DFT results

Calculations on a V_O + NH complex near the a-HfO<sub>2</sub>/a-InGa<sub>3</sub>Zn<sub>2</sub>O<sub>8</sub> interface (0.7 Å into the amorphous InGa3Zn2O8 from interface 1) with hybrid DFT (HSE06) (remark: one site in one model; the passivant doesn't stay bonded at the defect; the defect moves or rebonds away from this site) yield a net spin moment (charge state +6) of 0.00 μB.

With hybrid DFT (HSE06), we obtain for an N vacancy with added 2 H near the interface of Si3N4 on the polar faces of GaN (1.5 Å into the amorphous Si3N4 from interface 1, the Ga face, (0001), of GaN against Si3N4) (remark: one site in one model; the passivant doesn't stay bonded at the defect; the defect moves or rebonds away from this site) a net spin moment (charge state +2) of 1 μB and a largest Hirshfeld spin of one atom, on Ga (charge state +2) of 0.35 μB.

With hybrid DFT (HSE06), we obtain for V_O defect in the interface region of HfO<sub>2</sub> on GaN(0001) (0.8 Å into the amorphous HfO2 from interface 1, the Ga face, (0001), of GaN against HfO2, at a site bonded to 1 Ga + 2 Hf) (remark: one site in one model) a net spin moment (charge state -2) of 0.00 μB and a shortest distance across the vacancy, Ga-Hf (charge state -2) of 2.77 Å.

Calculations on Al on Hf's site near the interface of monoclinic HfO2(001) on amorphous SiO2 (0.6 Å into the monoclinic HfO2 from interface 2, at a site bonded to 7 O) with hybrid DFT (HSE06) (remark: one site in one model) yield a net spin moment (charge state +1) of 0.00 μB, a length of the Al atom's shortest bond, to O (charge state +1) of 1.725 Å and an intrinsic atomic orbital (IAO) charge of the Al atom (charge state +1) of 1.32 e.

With hybrid DFT (HSE06), we obtain for Ge on Si's site near the interface of HfO2/SiO2 on Si(001) (0.7 Å into the amorphous SiO2 from interface 2, the first interface of SiO2 with HfO2, at a site bonded to 4 O) (remark: one site in one model) a net spin moment (charge state -1) of 1 μB, a length of the Ge atom's shortest bond, to O (charge state -1) of 1.790 Å, an intrinsic atomic orbital (IAO) charge of the Ge atom (charge state -1) of 1.20 e and a largest Hirshfeld spin of one atom, on Ge (charge state -1) of 0.44 μB.

Calculations on H interstitial near the o-HfO<sub>2</sub>(100)/a-Al<sub>2</sub>O<sub>3</sub> interface (1.5 Å into the orthorhombic HfO2 from interface 1, bonded to 1 Hf + 1 O at charge +1, bonded to 2 Hf at charge -1) with hybrid DFT (HSE06) (remark: one site in one model; the H stays a proton, with its electrons on the stack's own atoms) yield a net spin moment (charge state 0) of 1 μB, a length of the H atom's shortest bond, to O (charge state 0) of 1.002 Å, an intrinsic atomic orbital (IAO) charge of the H atom (charge state 0) of 0.32 e and a largest Hirshfeld spin of one atom, on Hf (charge state 0) of 0.22 μB.

With hybrid DFT (HSE06), we obtain for an Al vacancy near the SiO<sub>2</sub>/polar-Al<sub>0.25</sub>Ga<sub>0.75</sub>N interfaces (0.6 Å into the Al0.25Ga0.75N from interface 1, the metal face, (0001), of Al0.25Ga0.75N against SiO2, at a site bonded to 3 N + 1 O) (remark: one site in one model) a net spin moment (charge state -1) of 2 μB, a shortest distance across the vacancy, N-O (charge state -1) of 2.89 Å and a largest Hirshfeld spin of one atom, on N (charge state -1) of 0.76 μB.

With hybrid DFT (HSE06), we obtain for gallium substituting for hafnium near the interface of amorphous HfO<sub>2</sub> on amorphous In<sub>3</sub>GaZn<sub>2</sub>O<sub>8</sub> (2.0 Å into the amorphous HfO2 from interface 2, at a site bonded to 7 O) (remark: one site in one model) a net spin moment (charge state 0) of 1 μB, a length of the Ga atom's shortest bond, to O (charge state 0) of 1.901 Å, an intrinsic atomic orbital (IAO) charge of the Ga atom (charge state 0) of 1.06 e and a largest Hirshfeld spin of one atom, on O (charge state 0) of 0.78 μB.

Calculations on an O dangling bond (backed by one Si) with added F near the interface of SiO2 on Si(001) (model 3) (5.4 Å into the amorphous SiO2 from interface 1) with hybrid DFT (HSE06) (remark: one site in one model) yield a net spin moment (charge state 0) of 0.00 μB, a length of the F atom's shortest bond, to O (charge state 0) of 1.419 Å and an intrinsic atomic orbital (IAO) charge of the F atom (charge state 0) of -0.14 e.

With hybrid DFT (HSE06), we obtain for N on O's site near the interface of SiO2 on the polar faces of GaN (5.8 Å into the amorphous SiO2 from interface 1, the Ga face, (0001), of GaN against SiO2, at a site bonded to 2 Si) (remark: one site in one model) a net spin moment (charge state 0) of 1 μB, a length of the N atom's shortest bond, to Si (charge state 0) of 1.718 Å, an intrinsic atomic orbital (IAO) charge of the N atom (charge state 0) of -0.80 e and a largest Hirshfeld spin of one atom, on N (charge state 0) of 0.77 μB.

Calculations on one C atom on free-standing graphene with a four-atom hole (one C and its three neighbours) (where it lands) with HSE06-D3(BJ) on r²SCAN+rVV10 geometries (remark: bonds of the sheet break open) yield a net spin moment of 1 μB.

With hybrid DFT (HSE06), we obtain for a Si vacancy near the interface of SiO<sub>2</sub> on the polar faces of 4H-SiC (model 3) (3.2 Å into the 4H-SiC from interface 1, the Si face, (0001), of 4H-SiC against SiO2, at a site bonded to 4 C) (remark: one site in one model) a net spin moment (charge state -4) of 0.00 μB and a shortest distance across the vacancy, C-C (charge state -4) of 3.34 Å.

With hybrid DFT (HSE06), we obtain for a regular O atom (as a self-trapping site) near the interface of amorphous HfO2 on amorphous InGaZn4O7 (3.7 Å into the amorphous HfO2 from interface 1, at a site bonded to 2 Hf) (remark: one site in one model) a net spin moment (charge state +2) of 0.00 μB.

Calculations on an Al vacancy near the Si<sub>3</sub>N<sub>4</sub>/polar-Al<sub>0.25</sub>Ga<sub>0.75</sub>N interfaces (1.4 Å into the Al0.25Ga0.75N from interface 2, the N face, (000-1), of Al0.25Ga0.75N against Si3N4, at a site bonded to 4 N) with hybrid DFT (HSE06) (remark: one site in one model) yield a net spin moment (charge state +2) of 1 μB, a shortest distance across the vacancy, N-N (charge state +2) of 1.35 Å and a largest Hirshfeld spin of one atom, on N (charge state +2) of 0.47 μB.

With hybrid DFT (HSE06), we obtain for C on Ga's site with added H near the interface of Al2O3 on GaN(0001) (1.3 Å into the GaN from interface 1, the Ga face, (0001), of GaN against Al2O3) (remark: one site in one model; the passivant doesn't stay bonded at the defect) a net spin moment (charge state +1) of 1 μB and a largest Hirshfeld spin of one atom, on C (charge state +1) of 0.48 μB.

Calculations on near-interface Ga_As in an Al<sub>2</sub>O<sub>3</sub>/GaAs(001) stack with an As-terminated GaAs surface (3.4 Å into the GaAs from interface 2, the lower As-terminated (001) face of GaAs against Al2O3, at a site bonded to 4 Ga) with hybrid DFT (HSE06) (remark: one site in one model) yield a net spin moment (charge state -2) of 0.00 μB, a length of the Ga atom's shortest bond, to Ga (charge state -2) of 2.408 Å and an intrinsic atomic orbital (IAO) charge of the Ga atom (charge state -2) of -0.38 e.